Computed values

compound  system  theory  remark  result
indium gallium oxide (amorphous, 3 In per 1 Ga)  O atom (bonded to 3 In at 2.12 to 2.21 Å), defect-free, quenched sample 8  r2SCAN with semicore states  such values missed their lab check; a learned potential made the glass; the sign means little, as η is near 1  ¹⁷O quadrupolar coupling constant C_Q 1.99 MHz
luzonite Ga$_{3}$AlAs$_{4}$  phosphorus at the gallium position (P$_{Ga}$), an ordered alloy  HSE06  a charge may not be stable  lowest value of q among the stable charge states -1 e
aqueous conversion of [WF3(OH)2(H2O)]⁻ (octahedral, triplet) to [WF3(OH)2]⁻ (trigonal bipyramidal, triplet)  balanced by liquid water  ωB97M-V/SMD//B3LYP-D4 with no outer waters  not checked against measurements; a species may have a lower form  standard ΔG at 25 °C 17.8 kJ mol⁻¹
(0001) surface of β-Si$_{3}$N$_{4}$ bearing 6.0 NH$_{2}$ and 6.0 NH per square nanometer  band of the scissor of NH2 bonded to Si (3 modes per cell) at the reacting site before the step N-H* + Si(nPr)(OMe)3 → N-Si(nPr)(OMe)2* + MeOH, 1.5 nm² cell  rev-vdW-DF2  such values missed their lab check in r2SCAN+rVV10  ω$_{harm}$ (intensity-weighted mean) 1480 cm⁻¹